Sn₃Ca₂ (space group Immm, no. 71)
functional: HSE06
formation energy: -0.48 eV per atom

IrTaSi (space group F4̄3m, no. 216)
functional: AM05
formation energy: -0.71 eV per atom

tungsten diboride (space group R3̄m, no. 166)
functional: WC
formation energy: -0.37 eV per atom

Al₅PtTi (space group P4/mmm, no. 123)
functional: HSE06
formation energy: -0.61 eV per atom

hafnium disilicide (space group P6₂22, no. 180)
functional: PBEsol
formation energy: -0.60 eV per atom

CuCdHgAs2O8 (space group P1)
functional: r2SCAN+D3(BJ)
formation energy: -1.17 eV per atom

silver telluride (space group P2₁2₁2₁, no. 19)
functional: LDA
remark: doubtful: it includes the strain energy of another functional's geometry
formation energy: 0.04 eV per atom
measured: Ag2Te (P21/c): formation enthalpy = -36 kJ/mol (298.15 K)

ZnLiY₄ (space group P4/mmm, no. 123)
functional: r2SCAN
formation energy: -0.08 eV per atom

Mo₂W (space group Cmmm, no. 65)
functional: HSE06
remark: doubtful: it includes the strain energy of another functional's geometry
formation energy: 0.00 eV per atom

AlNiIrTa (space group R3m, no. 160)
functional: r2SCAN
formation energy: -0.62 eV per atom

AuSrO₂ (space group C2/m, no. 12)
functional: LDA
remark: doubtful: it includes the strain energy of another functional's geometry
formation energy: -1.90 eV per atom

NaSr2InBr6 (space group R3)
functional: PBEsol
formation energy: -1.81 eV per atom

TaCa₂CsO₅ (space group Immm, no. 71)
functional: PBEsol
formation energy: -2.83 eV per atom

ZrHfP₂S₂ (space group Imm2, no. 44)
functional: r2SCAN+SOC
remark: doubtful: it includes the strain energy of another functional's geometry
formation energy: -1.46 eV per atom

Ba₂CN₂Cl₂ (space group C2/m, no. 12)
functional: WC
remark: doubtful: it includes the strain energy of another functional's geometry
formation energy: -1.63 eV per atom

IrTiTa₂ (space group Fm3̄m, no. 225)
functional: RPA@r2SCAN
formation energy: -0.34 eV per atom

Sc2Ru3Pt (space group R-3m)
functional: r2SCAN
formation energy: -0.58 eV per atom

D022 TaNi3 (space group I4/mmm)
functional: SevenNet-l3i5 (machine-learned potential)
formation energy: -0.38 eV per atom

Ag₄BaSb₂ (space group R3̄m, no. 166)
functional: OFR2
formation energy: -0.36 eV per atom

Pt₂WMo₅ (space group C2/m, no. 12)
functional: MACE-MPA-0 (machine-learned potential)
formation energy: 0.01 eV per atom

V₄Ti₂CN₅ (space group P3m1, no. 156)
functional: TM
remark: doubtful: it includes the strain energy of another functional's geometry
formation energy: -1.13 eV per atom

InAu₂AgSb₂ (space group P4̄m2, no. 115)
functional: AM05
formation energy: -0.06 eV per atom

AlPt2In (space group Cmcm)
functional: HSE06
formation energy: -0.84 eV per atom

Ba2Sr2AsBiO (space group Imm2)
functional: HSE06
formation energy: -1.64 eV per atom